Crystal  System  Functional  Remark  Result
TiN(111), with a full layer of NH in the places of the next N  C atom (bonded to O, and to N of the surface) of intact adsorbed CO, coverage 1.08 per nm²  r2SCAN on r2SCAN+rVV10 geometries  an idealized termination; a bond of the surface opens  ground-state q_Bader(C) 1.95 e; Bader charge on C in the core-hole state, including the charge of the hole 0.33 e; extra electrons in the adsorbate's Bader volumes with the core hole relative to the ground state (overestimate of charge transfer) 1.93
oxygen vacancy near the interface between amorphous Al2O3 and ZnO(11-20)  5.3 Å deep in the a-Al2O3 layer measured from interface 1, bonded to 3 Al  DFT-r2SCAN  one site in one model; one charge is only metastable; not converged with the cell's size; the same calculation in HSE06 missed its lab check  Fermi level position above the ZnO VBM where the stable charge state changes between +1 and 0 1.83 eV